DFT results

hybrid DFT (HSE06) gives a (10-14) slab of SrZr(BO<sub>3</sub>)<sub>2</sub> [R-3] (terminated by O over O and SrZrB<sub>2</sub>O<sub>2</sub>, from the bulk band edges) an electron affinity (EA) of 1.31 eV.